Calculated properties

At the DFT-PBE level, rhombohedral Sb (-2.25% strain along the [1-100] axis, no transverse cell relaxation) shows an elastic strain energy of 4.815 meV/atom and a uniaxial stress (+ tensile, − compressive) of -2.097 GPa.

At the MACE-MPA-0 (machine-learned potential) level, monoclinic ScCu4In3O8 (space group C2/m) (biaxially strained by +0.8% in the (001) plane) shows an elastic strain energy of 1.116 meV/atom and an average in-plane stress (tensile positive) of 1.586 GPa.

According to PET-OMat-S+D3(BJ) (machine-learned potential), monoclinic GeSi2N4 (space group P21/m) (+1.6% strain along the [010] axis, no transverse cell relaxation) has an elastic strain energy of 4.102 meV/atom and a uniaxial stress (+ tensile, − compressive) of 7.301 GPa.

According to DFT-PBE, rhombohedral InGa3B4O12 (space group R32) (biaxially strained by -1.6% in the (0001) plane) has an elastic strain energy of 7.506 meV/atom and an average in-plane stress (tensile positive) of -7.473 GPa.